DFT results

With r2SCAN+rVV10, we obtain for a Cl atom (bonded to 3 Ru of the surface) of reacted MoCl5 (split into Cl4Mo (on Ru) and Cl (on Ru)) on O-precovered Ru(0001) (0.25 ML, hcp sites, 2×2) (adsorbed at an areal density of 0.99/nm²) (remark: other products may be lower) a shortest Cl–Ru_surf bond distance of 2.46 Å, a longest Cl–Ru bond length to the surface of 2.51 Å and a perpendicular height above the outermost heavy atom of the adsorbate-free substrate of 0.8 Å.